When a Ge dangling bond (backed by two Si and one Ge) with added H near the interface of SiO2 on relaxed Si0.75Ge0.25(001) (distance from interface 1 into the Si0.75Ge0.25: 0.9 Å) is calculated with r²SCAN (remark: one site in one model; a lower structure may be missing; the same calculation in HSE06 missed its lab check), the binding energy (positive if bound) relative to interstitial H 8.6 Å into the Si0.75Ge0.25 (Fermi level at the VBM of Si0.75Ge0.25) is 2.16 eV, the binding energy (positive if bound) relative to interstitial H 8.6 Å into the Si0.75Ge0.25 (Fermi level at mid-gap of Si0.75Ge0.25) is 2.39 eV and the binding energy (positive if bound) relative to interstitial H 8.6 Å into the Si0.75Ge0.25 (Fermi level at the CBM of Si0.75Ge0.25) is 1.73 eV.